BEEF-vdW on rev-vdW-DF2 geometries run on adsorbate-free Au(111) surface, ordered monolayer of the thiol C12H10S (R-SH → RS* + ½ H2, R = biphenyl-4-yl), 3.43 molecules per square nanometre, with 1 in the computational cell (remark: this kind of calculation missed its lab check; without the metal adatoms that real thiolates bind; such changes were mostly too negative; without the herringbone reconstruction) finished: work function shift relative to the uncoated surface = -0.99 eV
optB88-vdW//rev-vdW-DF2 run on Ti(CH3)2* + H* → Ti(CH3)* + CH4* on Al-terminated Al3Ti(110) (remark: the same calculation in rev-vdW-DF2 missed its lab check; the saddle is only one stage's, and another may be higher; a lower minimum lies just before the saddle; DFT didn't follow the whole path) finished: activation energy relative to the separately adsorbed reactants = 0.77 eV
harmonic transition-state theory on optB88-vdW//rev-vdW-DF2 run on cyclo[C(CHC)CHCHCHCH](ads) → CHCHCHCHCCHC(ads) on Rh(111) (remark: the same calculation in rev-vdW-DF2 missed its lab check on barriers) finished: log10(k_1/s⁻¹), forward step, T = 200 °C = 0.8, log10(k_1/s⁻¹), forward step, T = 300 °C = 2.9, log10(k_1/s⁻¹), forward step, T = 400 °C = 4.4, base-10 logarithm of the reverse reaction rate constant in s⁻¹ at 300 °C = 5.7
scalar-relativistic PBE0 run on Si + Hf system (two neutral atoms in free space), lowest electronic state found, classical scattering, repulsive part of the potential, vs. center-of-mass energy (remark: not checked against measurements) finished: cross section for momentum transfer at an energy of 100 eV = 3.93 Å², cross section for momentum transfer at an energy of 300 eV = 2.40 Å², cross section for momentum transfer at an energy of 1000 eV = 1.23 Å², cross section for momentum transfer at an energy of 3000 eV = 0.625 Å²
r2SCAN-D4//ωB97X-D3(BJ) run on gaseous Ge(OH)(dmamp), name: (1-dimethylamino-2-methyl-2-propoxo)(hydroxo)germanium (remark: not checked against measurements; the ion is at best metastable; a dipole-bound anion wouldn't show in this basis) finished: electron affinity (adiabatic, anion rearranged) = -0.20 eV
B2GP-PLYP-D3(BJ)//ωB97X-D3(BJ) run on gas-phase dissociation MgMe(OH) → MgMe + OH (remark: not checked against measurements) finished: BDE at 0 K = 4.72 eV
PBEsol at r2SCAN's lattice run on alpha-quartz SiO2 in P3221, P on Si's site next to S on O's site, charge -1, C1 symmetry, local vibrational mode: the 2nd highest of 2 found about its light atoms, mostly of atoms other than the defect's P, in a phonon gap (remark: its lab check passed, but had no case like this; further local modes may be missing) finished: mode frequency (harmonic) = 908 1/cm
r2SCAN+rVV10 run on unsupported (001) nanosheet comprising 6 cationic layers of t-Hf0.5Zr0.5O2 (P42/nmc), orientation given in the axes of a 3.6 × 3.6 × 5.2 Å cell, Hf planes alternating with Zr planes, 3 H2O per surface, in-plane cell area 26 Å² (remark: not checked against measurements; the film left that phase as it relaxed, and what it became depends on the search) finished: average Bader charge of surface H2O not bonded to any cation = -0.02 e
LDA on r2SCAN+rVV10 geometries run on short-circuited W(110)/Pca2_1-Hf0.5Zr0.5O2(001)/W(110) heterostructure, 8 cation layers thick, ordered alloy under +1% biaxial strain, bcc W strained to match the film, abrupt interfaces, single domain, polarization relative to cubic fluorite (remark: the same calculation in HSE06 missed its lab check) finished: electron SBH at the interface on the tail side of the polarization vector = 1.29 eV, electron injection barrier at the electrode to which the polarization points = 1.55 eV, hole barrier Φ_h at the interface with negative bound polarization charge = 2.68 eV, hole barrier height for polarization directed toward the interface = 2.42 eV
CCSD(T)//ωB97X-D3(BJ) run on the gas-phase ion-pair formation e⁻ + Mg(OMe) → Mg⁺ + OCH3⁻ + e⁻ (remark: not checked against measurements) finished: thermodynamic threshold (T = 0 K) = 8.64 eV
RPBE//rev-vdW-DF2 run on reaction MoO2Cl2(g) + 8 SiHCl3(g) → MoSi2(s) + 3 SiCl4(g) + 2 SiCl3OH(g) + SiCl2(g) + 6 HCl(g) (remark: this method missed its lab check, putting depositions too far uphill) finished: E_elec(products) − E_elec(reactants) = 2.48 eV, reaction free energy at 200 °C with each gas at 1 bar = 0.92 eV, reaction free energy at 300 °C with each gas at 1 bar = 0.58 eV, reaction free energy at 400 °C with each gas at 1 bar = 0.24 eV
rev-vdW-DF2//r2SCAN+rVV10 run on AlN(0001) with θ(NH2) = 0.75 and θ(NH3) = 0.25 per top-layer Al atom, reaction N-H* + Ru(EtCp)(NC4H4) → N-Ru(NC4H4)* + EtCpH (Ru(EtCp)(NC4H4) = (ethylcyclopentadienyl)(pyrrolyl)ruthenium), slab cell with a surface area of 1.00 nm² (remark: r2SCAN+rVV10 missed its lab check on barriers; a higher saddle may lie on the way; a lower path may exist; crowded by its periodic images; the polar slab has an unscreened field) finished: ΔE‡ (from the adsorbed state) = 2.56 eV, transition-state energy relative to the separated reactants = 1.85 eV
B3LYP-D4/C-PCM with no outer waters run on aqueous [Sn(C5H7O2)(OH)3(H2O)] complex, distorted octahedral, singlet, ligand bound by 2 carbonyl O; ligand, in any protonation state: acetylacetonate finished: max. harmonic vib. freq. = 3803 1/cm
TASK run on near-interfacial V_O in an amorphous Al2O3/InGaZnO4 bilayer, both layers amorphous, 2.0 Å from interface 2 in a-Al2O3, coordinated by 2 Al (remark: one site in one model; one charge is only metastable; not converged with the cell's size; a lower structure may be missing; the same calculation in HSE06 missed its lab check) finished: +2/+1 CTL referenced to the VBM of amorphous InGaZnO4 = 4.20 eV, +2/0 CTL referenced to the VBM of amorphous InGaZnO4 = 3.24 eV
optB86b-vdW on r2SCAN geometries run on Ta2N in P-31m, dissolved Au, rich limits set by the pure elements or spontaneous vacancies, ignoring other compounds (remark: not checked against measurements) finished: activation energy for interstitial diffusion at equilibrium under Ta-rich conditions, referenced to the most stable site = 5.15 eV, activation energy for interstitial diffusion at equilibrium under N-rich conditions, referenced to the most stable site = 6.70 eV
transition-state theory with Eckart tunneling on ωB97M-V//ωB97X-D3(BJ) run on gas-phase protolysis IrCp(CO)2 + N2H4 → Ir(NH2NH)(CO)2 + CpH (remark: this method missed its lab check on rates) finished: log10 of the per-collision reaction probability at 100 °C in the high-pressure limit = -21.9, log10 of the per-collision reaction probability at 200 °C in the high-pressure limit = -18.4, log10 of the per-collision reaction probability at 300 °C in the high-pressure limit = -16.1, log10 of the per-collision reaction probability at 400 °C in the high-pressure limit = -14.4
r²SCAN run on amorphous oxide with a metal composition of In:Ga:Zn = 1:1:2, Zn atom (bonded to 4 O; 3.94 Å from the defect) at interstitial H (charge -1; as a hydroxyl; nearest metals In at 2.5 Å, In at 2.6 Å, In at 2.8 Å, Zn at 2.8 Å and Ga at 3.0 Å) (remark: not checked against measurements; a learned potential made the glass; metals trap two of the electrons, and in HSE06 such forms are almost never as stable as charge +1; includes a lasting rearrangement of the glass; without the cell's charged background, about 0.2 eV higher per unit of positive charge; with the core hole its sign may differ) finished: Zn 1s XPS binding energy shift (initial-state approximation) referenced to the mean of all Zn sites in the defect-free film = -0.35 eV, Zn 1s binding energy shift in the initial-state approximation, relative to the same atom without the defect = 0.18 eV
r2SCAN+rVV10 run on clean GaAs(001) β2(2×4), reaction PH2C(CH3)3(g) → PHC(CH3)3* + H* (dissociative adsorption; PHC(CH3)3 goes to the Ga atom and H to the As atom) at a threefold atom at the trench's edge and the dimer atom that it bears (bare Ga and bare As), lateral cell area of 2.55 nm² (remark: this method missed its lab check on barriers) finished: transition-state energy relative to the adsorbed state = 1.32 eV, transition-state energy relative to the separated reactants = -0.05 eV, backward reaction barrier = 0.64 eV
rev-vdW-DF2 run on the reaction Al(CH3)2* + MoF6* → Al(CH3)2F* + MoF5* on Mo(111) finished: Mo-F separation at the saddle point for the dissociating bond = 2.08 Å, forming Al-F bond distance at the TS = 2.99 Å, magnitude of the TS imaginary frequency with the slab atoms held fixed = 28 1/cm, net Bader charge of the adsorbate at the transition state = -2.00 e, zero-point energy correction to the forward activation energy = 0.05 eV
rev-vdW-DF2 run on reaction SiF2I2* → SiF2I* + I* on Ru/Si-terminated CsCl-type RuSi(110) (remark: this method missed its lab check; an adsorbed state has a lower form, perhaps behind a barrier; it probably has a faster way to split) finished: activation energy from the adsorbed reactant = 0.19 eV
PBE0-D3(BJ)//ωB97X-D3(BJ) run on the gas-phase abstraction RhCl(CO)2 + SiCl3 → Rh(CO)2 + SiCl4 (remark: the same calculation in ωB97M-V missed its lab check on transition metals' reaction enthalpies) finished: enthalpy of reaction at 298 K = -83.3 kJ/mol
transition-state theory on r2SCAN+rVV10 run on methyl-terminated OSG (SiCOH) with Me/Si ≈ 0.67 (Si27C18O45H54 cell), reaction Si-O + H2S → Si-SH + H-O of one molecule with one Si-O bond, one site picked for a low-lying TS, d(Si–O) = 1.63 Å, ∠Si–O–Si = 140°, attacked Si bound to 3 O + 1 C, leaving O to 2 Si (remark: not checked against measurements; the glass is a bond-switching model; rough, as the saddle's unstable mode wasn't resolved; no tunnelling or back reaction) finished: base-10 logarithm of the ZPE-inclusive rate prefactor in s⁻¹ at 900 °C = 10.8
r2SCAN-D4//PBE0-D3(BJ) run on gas-phase reaction V(NEt2)4 → V(NHEt)(NEt2)3 + C2H4 (remark: not checked against measurements) finished: reaction enthalpy at 298 K = 80.5 kJ/mol
DD-PBE0 run on O vacancy that has trapped two H in amorphous In–Ga–Zn oxide of composition In:Ga:Zn = 2:3:1, site average (remark: a learned potential made the glass; not checked against measurements; in r2SCAN it would probably ionise first at some sites) finished: lowest single-jump barrier, M–H → M′–H, charge 0 = 1.05 eV